Calculated properties

Within vdW-DF, KAuCdS2 in P2/c (+1% uniaxial strain along [100]) is found to have a mean electron mass of 0.45 electron masses.

LiIn2Te3I in Cm was studied in HSE06 hybrid DFT, where its mean electron mass equals 0.24 electron masses.

C2H3N in P21/c (at 6 GPa) was studied in vdW-DF2, where its mean electron mass equals 1.54 electron masses.

Within optB88-vdW, Ba3ZrHf2O9 in P4/mmm (at 3 GPa) is found to have a mean electron mass of 0.50 electron masses.